Computed values

compound  case  method  remark  C_Q (e²qQ/h) of ⁷¹Ga [MHz]  asymmetry ηQ of the quadrupole coupling tensor
amorphous oxide with a metal composition of In:Ga:Zn = 2:2:1  Ga atom (bonded to 4 O; 2.68 Å from the defect) at interstitial H (charge -1; as H on metal; nearest metals In at 1.8 Å, In at 1.9 Å, Ga at 2.7 Å, Ga at 3.2 Å and In at 3.4 Å)  r2SCAN  such values missed their lab check; a learned potential made the glass; usually not the lowest form at this charge; the sign means little, as η is near 1  12.4  0.99